DFT results

Within PBEsol, MgTiCdGa (space group Pmmm) (-1.5% biaxial strain in the (010) plane, other dimensions held) is found to have a reflectance at 589 nm of 48.67 %, a refractive index at 589 nm of 3.212, an extinction coefficient at 589 nm of 2.700, a refractive index at 193 nm of 0.653 and an extinction coefficient at 193 nm of 2.516. Within HSE06, Pt5PbGe (space group P4/mmm) is found to have an elastic constant C33 of 274.6 GPa, an elastic constant C44 of 65.40 GPa, a Poisson's ratio (Hill average) of 0.348, a longitudinal speed of sound in a polycrystal of 4.025 km/s, a transverse speed of sound in a polycrystal of 1.941 km/s and an elastic Debye temperature of 254.1 K. Ti2AlC MAX phase (space group P6_3/mmc) (+3% equibiaxial strain in (10-10)) was studied in SevenNet-l3i5 (machine-learned potential), where its volume equals 14.5 Å³ per atom. Pd2NiSi4 (space group C2/m) (+1.6% strain along the [100] axis, no transverse cell relaxation) was studied in r2SCAN, where its density of states within about 0.2 eV of the Fermi level equals 0.327 states/eV per atom, its energy relative to the unstrained cell equals 2.309 meV/atom and its uniaxial stress, positive in tension equals 3.132 GPa. Ni2Ag3 (space group Immm) (on the lattice of Ni2Cu3) was studied in PBEsol+DMFT, where its largest lasting moment of a d shell in the paramagnet equals 0.166 μB, its largest instantaneous moment of a d shell equals 0.949 μB and its mass enhancement of the quasiparticles equals 1.661. Within r2SCAN, ScP (space group P-6m2) is found to have a density of states within about 0.2 eV of the Fermi level of 0.102 states/eV per atom and an energy relative to the NiAs type structure of 231.3 meV/atom. cubic double perovskite Sr2AlNbO6 was studied in HISS, where its calculated band gap equals 5.44 eV. Within r2SCAN, In6AlAs6Sb (space group R3m) is found to have a formation energy of -0.36 eV per atom. FeCo3Pd3 (space group Imm2) (at 12 GPa) was studied in PBEsol+DMFT, where its largest lasting moment of a d shell in the paramagnet equals 2.434 μB and its largest instantaneous moment of a d shell equals 2.716 μB. Within TPSS, V2MoC2 (space group Cmc2_1) is found to have a density of states within about 0.2 eV of the Fermi level of 0.563 states/eV per atom. ordered Cd0.5Zn0.5GeAs2 (space group I-4) was studied in CHGNet 0.3.0 (machine-learned potential), where its volume equals 25.2 Å³ per atom. Within r2SCAN, CuIn6Sb2 (space group P-62m) (ordering with P-62m symmetry, 50% of pairs unlike) is found to have a density of states within about 0.4 eV of the Fermi level of 0.421 states/eV per atom. Within r2SCAN, C6H3I3 (space group P212121) is found to have a mean electron effective mass of 1.41 electron masses. RuPd4CoSi3 (space group Amm2) was studied in MACE-MPA-0 (machine-learned potential), where its lowest optical phonon at the zone centre (negative if imaginary) equals 64.63 cm⁻¹. USbS (space group P4/nmm) was studied in PBEsol, where its formation energy equals -0.88 eV per atom. YPt2Sn (space group P6_3/mmc) was studied in HSE06 (remark: doubtful: it includes the strain energy of another functional's geometry), where its formation energy equals -1.20 eV per atom. WAl5 (space group R32) (-1% biaxial strain in the (10-10) plane) was studied in r2SCAN+SOC, where its density of states within about 0.2 eV of the Fermi level equals 0.245 states/eV per atom, its energy relative to the unstrained cell equals 2.969 meV/atom and its mean in-plane stress, positive in tension equals -3.170 GPa. Xe (space group Fmmm) was studied in PBEsol+D3, where its energy relative to the fcc structure equals 23.99 meV/atom. In3Au2Sb3P2 (space group C2/m) was studied in PBEsol, where its formation energy equals 0.00 eV per atom. Sc2W2BC2 (space group P1) (-0.8% equibiaxial strain in (001)) was studied in HSE06, where its density of states within about 0.4 eV of the Fermi level equals 0.318 states/eV per atom, its energy relative to the unstrained cell equals 2.281 meV/atom and its mean in-plane stress, positive in tension equals -3.469 GPa. Within HSE06, CaCoNiPb2 (space group P4_2/mmc) is found to have a density of states within about 0.2 eV of the Fermi level of 0.412 states/eV per atom, a spin polarisation near the Fermi level of -2.23 % and a largest spin moment on one atom of 1.942 μB. Within r2SCAN, SrNiSi2 (space group Cmcm) (constrained to the SrNiGe2 lattice) is found to have a density of states within about 0.2 eV of the Fermi level of 0.481 states/eV per atom. Within rMS-RPBEl, W2AlInS8 (space group C2/m) (C2/m order with 100% unlike pairs) (remark: doubtful: it includes the strain energy of another functional's geometry) is found to have a formation energy of -0.38 eV per atom. Within evGW@r2SCAN, Mg3Al2O6 (space group R3m) is found to have a calculated band gap of 6.82 eV. Rb3Cl2Br (space group P-3m1) was studied in PET-OMAD-S+D3(BJ) (machine-learned potential), where its bulk modulus equals 18 GPa. Within HSE06, MgCrF5 (space group C2/c) is found to have a density of 3.370 g/cm³, a mean distance to the nearest neighbour of 1.899 Å, a lattice constant a of 8.393 Å, a lattice constant b of 6.134 Å, a lattice constant c of 7.292 Å and a β of the conventional cell of 115.9 °. Ga5N2PSb2 (space group R3m) (pressure: 10 GPa) was studied in LDA, where its density of states within about 0.2 eV of the Fermi level equals 0.258 states/eV per atom. Within r2SCAN, ordered Mg0.5Zn0.5Co2S4 (space group F-43m) (-3% equibiaxial strain in (111)) is found to have a volume of 15.5 Å³ per atom. Ir3Se2Te4 (space group C2/m) (+1.5% uniaxial strain along [100]) was studied in HSE06, where its calculated band gap equals 0.00 eV. Within PBEsol, ordered Zn0.75Hg0.25S (space group Pmm2) is found to have a calculated smallest direct gap of 1.109 eV. Within LDA, ordered Sr0.75Ca0.25Se (space group Pm-3m) (shear strain of +2.25% between the [110] and [001] directions) is found to have an energy relative to the unstrained cell of 1.053 meV/atom and a shear stress of 0.536 GPa. BeZn3SSe3 (space group Cm) was studied in r2SCAN, where its density equals 4.802 g/cm³, its mean distance to the nearest neighbour equals 2.296 Å, its lattice constant a equals 12.83 Å, its lattice constant b equals 3.869 Å, its lattice constant c equals 6.700 Å and its β of the conventional cell equals 99.63 °.